First-principles data

We ran r²SCAN on Au1 La6 N1 Pt2 (#14) and found that its mean La Bader volume is 26.3 Å³, its mean Pt Bader volume is 36.2 Å³, its mean Au Bader volume is 33.9 Å³ and its mean N Bader volume is 15.8 Å³.

When orthorhombic Zr$_{3}$Ir$_{2}$PdIn$_{2}$Al (Amm2, No. 38) is calculated with r²SCAN, the mean Zr Bader volume is 14.0 Å³, the mean Ir Bader volume is 26.8 Å³, the mean Pd Bader volume is 23.3 Å³, the mean In Bader volume is 19.8 Å³ and the mean Al Bader volume is 8.4 Å³.

When YMgAu2Al2 (P-3m1) is calculated with r²SCAN, the mean Y Bader volume is 16.2 Å³, the mean Mg Bader volume is 5.8 Å³, the mean Au Bader volume is 35.9 Å³ and the mean Al Bader volume is 11.3 Å³.

We ran r²SCAN on rhombohedral Mg$_{2}$PSe (R3m, No. 160) and found that its mean Mg Bader volume is 6.0 Å³, its mean P Bader volume is 30.2 Å³ and its mean Se Bader volume is 36.3 Å³.

We ran r²SCAN on Co7Pt3 (C2/m) and found that its mean Co Bader volume is 10.4 Å³ and its mean Pt Bader volume is 17.2 Å³.

When C18H16ClN2OP (P-1) is calculated with r²SCAN+rVV10, the mean C Bader volume is 11.1 Å³, the mean H Bader volume is 6.4 Å³, the mean P Bader volume is 5.0 Å³, the mean O Bader volume is 19.0 Å³, the mean N Bader volume is 14.9 Å³ and the mean Cl Bader volume is 32.8 Å³.

We ran r²SCAN+rVV10 on triclinic PdIrSe$_{6}$ (P-1, No. 2) and found that its mean Pd Bader volume is 20.5 Å³, its mean Ir Bader volume is 17.0 Å³ and its mean Se Bader volume is 24.6 Å³.

We ran r²SCAN on tetragonal Fe$_{4}$Pt$_{5}$Ga (P4/mmm, No. 123) and found that its mean Fe Bader volume is 10.2 Å³, its mean Pt Bader volume is 17.9 Å³ and its mean Ga Bader volume is 10.3 Å³.

We ran r²SCAN on trigonal MnCo$_{3}$Ga$_{2}$ (P-3m1, No. 164) and found that its mean Mn Bader volume is 10.3 Å³, its mean Co Bader volume is 12.0 Å³ and its mean Ga Bader volume is 11.6 Å³.

When Ba2CuUS5 (Cmc21) is calculated with r²SCAN+rVV10, the mean Ba Bader volume is 25.9 Å³, the mean Cu Bader volume is 13.6 Å³, the mean U Bader volume is 18.7 Å³ and the mean S Bader volume is 28.8 Å³.

When triclinic C$_{8}$H$_{10}$F$_{3}$N$_{3}$O$_{3}$ (P-1, No. 2) is calculated with r²SCAN+rVV10, the mean C Bader volume is 7.1 Å³, the mean H Bader volume is 5.3 Å³, the mean O Bader volume is 15.9 Å³, the mean N Bader volume is 15.0 Å³ and the mean F Bader volume is 15.7 Å³.

We ran r²SCAN on monoclinic Cs$_{6}$Au$_{5}$I (C2/m, No. 12) and found that its mean Cs Bader volume is 41.7 Å³, its mean Au Bader volume is 53.8 Å³ and its mean I Bader volume is 62.5 Å³.

We ran r²SCAN on orthorhombic Cu$_{2}$SbAs (Amm2, No. 38) and found that its mean Cu Bader volume is 14.3 Å³, its mean Sb Bader volume is 25.4 Å³ and its mean As Bader volume is 22.8 Å³.

We ran r²SCAN on tetragonal lithium tetraborate (I4$_{1}$cd, No. 110) and found that its mean Li Bader volume is 3.4 Å³, its mean B Bader volume is 1.4 Å³ and its mean O Bader volume is 14.9 Å³.

When orthorhombic Hf$_{5}$Sb$_{3}$ (Pnma, No. 62) is calculated with r²SCAN, the mean Hf Bader volume is 17.4 Å³ and the mean Sb Bader volume is 29.4 Å³.

When orthorhombic Sr$_{2}$HfTe$_{4}$ (Pbam, No. 55) is calculated with r²SCAN+rVV10, the mean Sr Bader volume is 20.8 Å³, the mean Hf Bader volume is 15.6 Å³ and the mean Te Bader volume is 46.0 Å³.

We ran r²SCAN on SrGa2As2 (P2/m) and found that its mean Sr Bader volume is 19.8 Å³, its mean Ga Bader volume is 18.8 Å³ and its mean As Bader volume is 32.3 Å³.

We ran r²SCAN on tetragonal Rh$_{2}$IrAl (I4/mmm, No. 139) and found that its mean Rh Bader volume is 15.7 Å³, its mean Ir Bader volume is 18.6 Å³ and its mean Al Bader volume is 5.1 Å³.

When C8H24Ge2InP (P-1) is calculated with r²SCAN+rVV10, the mean In Bader volume is 21.4 Å³, the mean Ge Bader volume is 13.1 Å³, the mean C Bader volume is 13.4 Å³, the mean P Bader volume is 28.4 Å³ and the mean H Bader volume is 7.3 Å³.

When MgAl2Ge2 (P-3m1) is calculated with r²SCAN, the mean Mg Bader volume is 6.9 Å³, the mean Al Bader volume is 8.5 Å³ and the mean Ge Bader volume is 37.2 Å³.

When NaSi2N3 (Cmc21) is calculated with r²SCAN, the mean Na Bader volume is 7.8 Å³, the mean Si Bader volume is 3.2 Å³ and the mean N Bader volume is 16.4 Å³.

When rhombohedral BaNiRhZn (R3m, No. 160) is calculated with r²SCAN, the mean Ba Bader volume is 29.4 Å³, the mean Ni Bader volume is 17.4 Å³, the mean Rh Bader volume is 23.7 Å³ and the mean Zn Bader volume is 17.9 Å³.

When monoclinic RaSrAm$_{2}$O$_{6}$ (P2$_{1}$/m, No. 11) is calculated with r²SCAN, the mean Ra Bader volume is 26.0 Å³, the mean Sr Bader volume is 18.2 Å³, the mean Am Bader volume is 15.6 Å³ and the mean O Bader volume is 14.9 Å³.

When VWPt14 (P4/mmm) is calculated with r²SCAN, the mean V Bader volume is 8.9 Å³, the mean W Bader volume is 12.1 Å³ and the mean Pt Bader volume is 15.8 Å³.